- FeMgRh$_{2}$ (P4/mmm, No. 123): r²SCAN net magnetization 1.13 μ_B/atom
- CrCsCuSe$_{2}$Te (P2$_{1}$/m, No. 11): r²SCAN+rVV10 net magnetization 0.45 μ_B/atom
- Cl$_{6}$KPuSn (P4$_{2}$nm, No. 102): r²SCAN+U net magnetization 0.56 μ_B/atom
- LaP$_{2}$PtRh (P4/nmm, No. 129): r²SCAN net magnetization 0.00 μ_B/atom